compound & space group & theory & harmonic mean of the directional hole effective masses [m_e] \\
\hline
HgZn2MgTe4 & I-42m & PBE & 0.201 \\